Computed values

- cyclo[CCHCH(O)CHCHCH]* → cyclo[CCH(O)CHCCHCH]* + H* on W(110): RPBE//rev-vdW-DF2 (remark: not checked against measurements) ΔrE for separately adsorbed species 0.23 eV
- alpha-quartz silica [#154], nitrogen-for-oxygen substitution, net spin 1 μB at charge 0 and 0 μB at charge -1: HISS configuration coordinate displacement ΔQ for the 0/-1 transition 1.69 amu^½ Å, largest shift in atomic position between the relaxed 0 and -1 charge states 0.14 angstrom